Calculated properties

[HSE06] zeta-niobium pentoxide, B-for-O substitution (B_O), on the 8f site with 2 Nb neighbours at a mean 1.94 Å (remark: a lower state may be missing; an unsure finite-size correction): emission FWHM at room temperature for hole capture in charge state +4 = 0.72 eV
[DD-RSH-CAM] InAl3As4 [P-43m], Li on In's site, an ordered alloy (remark: not converged with the cell's size; may be too deep): luminescence band width at room temperature for capture of an electron by the defect with charge -1 = 0.34 eV
[HSE06] ceria (CeO2) [Fm-3m], Cu on Ce's site (remark: a lower state may be missing; this method missed its lab check on levels): luminescence band width at room temperature for capture of an electron by the defect with charge -1 = 0.70 eV
[HSE06] rhombohedral lanthanum aluminate, Pd-for-Al substitution (Pd_Al): luminescence band width at room temperature for capture of an electron by the defect with charge +1 = 0.83 eV